{"formula": "silicon monosulfide", "sg": "Cmc2_1, No. 36", "xc": "r2SCAN+D3(BJ)", "theoretical electronic band gap [eV]": 0.24}
{"formula": "Tl4GeSb2Te", "sg": "I-42m", "xc": "WC", "theoretical electronic band gap [eV]": 0.00}